Crystal; Space group; experiment; Theory; Static dielectric constant ε_0
Zr3GeO8; I-42m; -; r2SCAN meta-GGA; 23.1
calcium metasilicate-walstromite; -; static permittivity = 6.17 (wollastonite, 293 K); r2SCAN meta-GGA; 8.6
Al5As3Se3; Pmm2; -; r2SCANh; 8.8
CdAlSbTe; Pca2_1; -; r2SCAN meta-GGA; 11.2
cesium pentatitanate (Cs2Ti5O11); C2/m; -; r2SCANh; 16.9
SrZnB2O5; C2/c; -; r2SCANh; 13.9
CaMo2O4; Fd-3m; -; r2SCAN+U, with HSE06's ε∞; 9.5
SmTiO3Cl; C2/m; -; HSE06 hybrid DFT; 29.7